With DFT (r2SCAN), we obtain for Rh2As (space group Fm-3m, No. 225) an atomic volume of 15.4 Å³ per atom.